- Zn$_4$TlP$_3$ in No. 166: HSE theoretical band-gap energy 0.00 eV
- PbSi$_3$Te$_4$ in No. 160, temperature: 300, mass of: Pb, mass: 72.6: Boltzmann equation in r2SCAN+rVV10, with Pb's mass set to 72.6 coherence fraction κ$_C$/(κ$_P$ + κ$_C$) at 300 K from r2SCAN BTE calculations with one element's mass modified 15.92 %, four-phonon scattering fraction for heat-carrying modes at 300 K from the Boltzmann transport equation with r2SCAN and an altered atomic mass for one element 11.5 %, κ-weighted median phonon MFP at 300 K with mass substitution on one element (Boltzmann transport, r2SCAN meta-GGA) 4.5 nm, a-axis lattice thermal conductivity κ$_{lat}$ at 300 K with mass substitution on one element (r2SCAN, phonon BTE) 1.30 W/(m·K), b-direction κ$_{ph}$ at 300 K from the Peierls–Boltzmann equation at the r²SCAN level, with one element assigned a different atomic mass 1.30 W/(m·K), phonon thermal conductivity in the c direction at 300 K from the BTE with r2SCAN force constants and one element assigned a different mass 1.16 W/(m·K)
- Hf$_2$NbAl in No. 63: r²SCAN average volume per atom 19.3 Å^3/atom
- La$_3$Pd$_2$Sn$_3$ in No. 63: r²SCAN average volume per atom 26.6 Å^3/atom
- CaMo$_2$O$_4$ in No. 227: Meep, on r2SCAN+U with the gap of HSE06 wire-grid polarizer extinction ratio at 248 nm 7.1 dB, wire grid polarizer transmission (248 nm) 77 %
- Pd5B3 in I4/mcm: r2SCAN, from the Fermi surface average unscreened plasma frequency 3.43 eV
- Fe$_5$Ga$_3$ in No. 139: r2SCAN+DMFT at 600 K with a fixed double counting, paramagnetic, with an assumed rate for phonons ρ$_{DMFT}$(600 K) 137 uOhm cm, thermoelectric power calculated within DMFT at 600 K 6.8 μV K⁻¹
- BeSnP$_2$ in No. 122: strained cells' levels (r2SCAN, without spin-orbit coupling) valence-band deformation potential 2.4 eV